First-principles data

Crystal & Symmetry & System & Functional & Formation energy [eV] \\
\hline
MgCd4HgTe6 & Cm & neutral Cd vacancy (site 3 of 4), 36-atom cell, from the pure elements & PBEsol & 2.54 \\
LaMg$_2$ & P6$_3$/mmc, no. 194 & neutral magnesium vacancy (site 1 of 2), 36-atom supercell, La-rich conditions & r2SCAN & 1.19 \\